{"compound": "monoclinic HfO₂(1̄11) with a hydroxylated surface of 2.3 μ1-OH and 2.3 bridging OH per nm², in which 0.8 OH per nm² were replaced by Cl", "system": "recoil ejection of Hf from the surface, kick along the outward normal to Hf, 6 Hf-O and 1 Hf-Cl bonds to the surface, 1.91 Å below the highest atom, 1.31 nm² cell at 0 K", "method": "r2SCAN+rVV10 on r2SCAN geometries", "remark": "not checked against measurements", "neutral Hf removal energy at frozen geometry [eV]": 25.27}
{"compound": "p(2×2)-reconstructed Si(100) slab (initially adsorbate-free, tilted dimers) with Br added at a surface density of 6.8 nm⁻²", "system": "recoil ejection of SiBr from the surface, COM kick to SiBr along the outward normal, 3 Si-Si bonds to slab, group's Si at depth 2.10 Å from topmost atom, A_cell = 1.18 nm², T = 0 K", "method": "DFT (r2SCAN)", "remark": "this method missed its lab check on differences between elements' cohesive energies", "unrelaxed removal energy of neutral SiBr (all atoms fixed) [eV]": 6.22}
{"compound": "hydroxylated α-Al2O3(0001), with 15.3 bridging OH per nm², then modified (added HCl: 0.7 per nm²)", "system": "recoil ejection of Cl from the surface, kick along the outward normal to the Cl atom, which has no covalent bonds to the surface and is outermost, 1.37 nm² cell at 0 K", "method": "RPBE on r2SCAN geometries", "remark": "not checked against measurements; it's an ion on the surface but leaves neutral, so this includes moving an electron", "neutral Cl removal energy at frozen geometry [eV]": 5.24}
{"compound": "p(2×2)-reconstructed Ge(100) slab (initially adsorbate-free, tilted dimers) with HF added at an areal density of 6.3 nm⁻²", "system": "recoil ejection of HF from the surface, HF kicked as a whole along the outward surface normal, no covalent bonds to the surface, F outermost, 1.28 nm² cell, 0 K", "method": "PBEsol on r2SCAN geometries", "remark": "the same calculation in r2SCAN missed its lab check on differences between elements' cohesive energies", "unrelaxed removal energy of neutral HF (all atoms fixed) [eV]": 1.21}